Ta5Te2 [I4/mmm], sheet, 1 layer by r²SCAN+D3(BJ) → workfunction 3.8 eV
(100)-oriented tetragonal Y5SiSe4 surface [I4/m], film thickness 4.5 Å by LDA → workfunction 2.8 eV
FeB2, (10-10)-oriented slab, approximately 10 Å thick, with Mn on the outermost Fe sites by PBEsol → workfunction 4.7 eV
(010)-oriented monoclinic Bi3AsSe2 surface [C2/c], film thickness 13.8 Å by r2SCAN → workfunction 3.5 eV